Computed values

PBE+D3(BJ) run on SiSSe (P3m1, No. 156), lattice parameters set to GeSSe values finished: elastic constant C13 = 5.06 GPa, elastic constant C33 = 24.98 GPa, elastic constant C44 = 13.22 GPa, Poisson's ratio (Hill average) = 0.168
TPSS run on BaSO3 (P2_1/m, No. 11) finished: calculated smallest direct gap = 4.590 eV